First-principles data

With r2SCAN, we obtain for the (21$\bar{3}$1) facet of Rb$_{6}$BaBi$_{7}$O$_{21}$ (#148) a surface energy γ of 0.62 J m-2.
Calculations on the (10$\bar{1}$1) facet of LuMg$_{2}$S$_{3}$ (#164) with r²SCAN+rVV10 yield a surface energy γ of 0.80 J m-2.
Calculations on the (221) surface of W3Mo (Pm-3n) with r²SCAN+rVV10 yield a surface energy γ of 4.09 J m-2.
Calculations on the (101) surface of RbBa2TiO4F (I4/mcm) with r2SCAN yield a surface energy γ of 0.61 J m-2.
With r²SCAN+rVV10, we obtain for the (01$\bar{1}$1) facet of Cs$_{2}$BiTe$_{2}$I (#164) a surface energy γ of 0.27 J m-2.
With r2SCAN, we obtain for the (210) surface of Mg6SiO8 (Fm-3m) a surface energy γ of 1.70 J m-2.
Calculations on the (001) facet of ZrNb$_{9}$ (#83) with r2SCAN yield a surface energy γ of 2.28 J m-2.
Calculations on the (130) facet of YTa$_{2}$N$_{4}$ (#63) with r2SCAN yield a surface energy γ of 1.44 J m-2.
With r2SCAN, we obtain for the (101) facet of Sn$_{2}$GeO$_{6}$ (#136) a surface energy γ of 1.41 J m-2.
With r2SCAN, we obtain for the (11$\bar{1}$) facet of Ba$_{5}$YO$_{6}$ (#12) a surface energy γ of 0.50 J m-2.
Calculations on the (101) facet of Sc$_{3}$TaO$_{7}$ (#8) with r2SCAN yield a surface energy γ of 1.14 J m-2.
Calculations on the (105) facet of Ti$_{2}$Ta (#139) with LDA yield a surface energy γ of 2.09 J m-2.